Calculated properties

Calculations on CdIn₂GeO₆ [R3] with HSE06 yield an effective mass of electrons of 0.22 mₑ.
Calculations on SrPtSeO₆ [P312] with LDA yield an effective mass of electrons of 1.53 mₑ.
With HISS, we obtain for V₂MoWO₁₀ [P4̄] (remark: not the ground state; doubtful) an effective mass of electrons of 1.16 mₑ.
Calculations on KSnH [P21/m] with TASK yield an effective mass of electrons of 0.21 mₑ.
With LDA, we obtain for AlB₂N₂P [I4̄m2] an effective mass of electrons of 0.33 mₑ.
With r2SCAN, we obtain for ZnGa₂O₄ [Cmcm] an effective mass of electrons of 0.23 mₑ.
Calculations on NaBr₃ [P1̄] with MS-PBEl (remark: doubtful) yield an effective mass of electrons of 0.50 mₑ.
Calculations on NbOIBr [P1] with r²SCAN+D3(BJ) yield an effective mass of electrons of 1.01 mₑ.
With HSE06, we obtain for Rb₃Ag₃Sb₂ [R3̄m] an effective mass of electrons of 0.34 mₑ.
Calculations on Ga4AlSb5 [I-4] with HISS yield an effective mass of electrons of 0.15 mₑ.
Calculations on MgCd3S2Te2 [Amm2] with r²SCAN+D4 yield an effective mass of electrons of 0.15 mₑ.
With r2SCAN, we obtain for CaSiO₂S [P4mm] an effective mass of electrons of 0.33 mₑ.
With MGGAC, we obtain for RbNbS₂ [P6̄m2] (remark: doubtful) an effective mass of electrons of 0.47 mₑ.
Calculations on CaAg2Se2 [P-3m1] with r2SCAN yield an effective mass of electrons of 0.14 mₑ.
Calculations on Zr₂PtNiGe₂ [R3m] with r2SCAN yield an effective mass of electrons of 1.31 mₑ.
With r2SCAN, we obtain for RbKTl₂Br₃Cl [Pm] an effective mass of electrons of 0.46 mₑ.
With r2SCAN, we obtain for HgMg₃S₄ [R3m] an effective mass of electrons of 0.23 mₑ.
Calculations on BaSrScAsO₆ [F4̄3m] with r²SCAN+D3(BJ)-ATM yield an effective mass of electrons of 0.56 mₑ.
With mBEEF, we obtain for RbCa₃ZnPAs₂ [Pmm2] an effective mass of electrons of 0.25 mₑ.
Calculations on ScGaAl2N4 [Cm] with TASK yield an effective mass of electrons of 0.32 mₑ.
With mTASK, we obtain for GaPTe₂Se₂ [P1] an effective mass of electrons of 0.72 mₑ.
With r²SCAN+rVV10, we obtain for HgWO₄ [I4₁/a] an effective mass of electrons of 0.57 mₑ.
With PBEsol+U, we obtain for ZnTiF₆ [Fm3̄m] (remark: doubtful) an effective mass of electrons of 6.47 mₑ.
With r²SCAN+rVV10, we obtain for Zn₄SnGeO₈ [F4̄3m] an effective mass of electrons of 0.24 mₑ.
With PBEsol, we obtain for MgCdZn₂O₄ [Cmmm] an effective mass of electrons of 0.18 mₑ.
Calculations on SnGe3Se2STe [Pm] with rVV10 (remark: doubtful) yield an effective mass of electrons of 0.23 mₑ.
With optB88-vdW, we obtain for YAlO₃ [R32] an effective mass of electrons of 0.54 mₑ.
Calculations on Zn₃AsCl₂I [Pm] with TASK yield an effective mass of electrons of 0.30 mₑ.
With PBEsol, we obtain for LuWN3 [R3c] an effective mass of electrons of 0.52 mₑ.
With r2SCAN, we obtain for RbKO [F-43m] an effective mass of electrons of 0.39 mₑ.
Calculations on KCoTe₂ [R3m] with HSE06 (remark: doubtful) yield an effective mass of electrons of 0.35 mₑ.
With LAK, we obtain for AlSn₃C₃N [Pm] an effective mass of electrons of 0.19 mₑ.